Simulation summary

| Compound | Case | Method | Remark | Quadrupole coupling C_Q of ⁶⁷Zn [MHz] |
|---|---|---|---|---|
| amorphous In-Ga-Zn oxide (In:Ga:Zn = 1:3:6) | Zn atom (bonded to 4 O; 2.47 Å from the defect) at interstitial H (charge +1; as a hydroxyl; nearest metals Zn at 2.5 Å, Zn at 2.5 Å, In at 2.7 Å, Ga at 2.9 Å and Zn at 3.0 Å) | LAK on r²SCAN geometries | such values missed their lab check; a learned potential made the glass; the structure isn't a minimum in HSE06; the sign means little, as η is near 1 | -26.4 |